DFT results

Ir8Mg5CdSi2 (Amm2)
functional: LDA
remark: doubtful: it includes the strain energy of another functional's geometry
formation energy referenced to the I4/mmm phases of Ir4Cd3Si and Ir4Mg3Si: -11.29 meV/atom